Calculated properties

Ca2Ta2O6F in Fd-3m / r²SCAN / average Bader charge of Ca: 1.64 e / average Bader charge of Ta: 2.87 e / average Bader charge of O: -1.36 e / average Bader charge of F: -0.84 e
Ti4CSe5 in C2/m / r²SCAN / average Bader charge of Ti: 1.66 e / average Bader charge of C: -2.06 e / average Bader charge of Se: -0.91 e
K3AgCu2Br8 in P-3m1 / r²SCAN+U+rVV10 / average Bader charge of K: 0.88 e / average Bader charge of Ag: 0.63 e / average Bader charge of Cu: 0.64 e / average Bader charge of Br: -0.57 e
C12H12N2O4 in P-1 / r²SCAN+rVV10 / average Bader charge of C: 0.43 e / average Bader charge of H: 0.22 e / average Bader charge of O: -1.26 e / average Bader charge of N: -1.37 e
Y2Rh5Zn2Sb in P4/mbm / r²SCAN / average Bader charge of Y: 1.75 e / average Bader charge of Rh: -0.78 e / average Bader charge of Zn: 0.06 e / average Bader charge of Sb: 0.26 e
KCoScBr6 in C2 / r²SCAN+U+rVV10 / average Bader charge of K: 0.86 e / average Bader charge of Co: 1.16 e / average Bader charge of Sc: 1.93 e / average Bader charge of Br: -0.66 e
Zr6ZnO in P-1 / r²SCAN / average Bader charge of Zr: 0.49 e / average Bader charge of Zn: -1.47 e / average Bader charge of O: -1.49 e
YMgCu in Cmcm / r²SCAN / average Bader charge of Y: 1.45 e / average Bader charge of Mg: 1.08 e / average Bader charge of Cu: -2.53 e